dissociative ionization of gaseous SiBr by electron impact to form Si⁺ + Br + 2 e⁻
functional: PBE0-D3(BJ)//ωB97X-D3(BJ)
remark: not checked against measurements
thermodynamic threshold (T = 0 K): 12.00 eV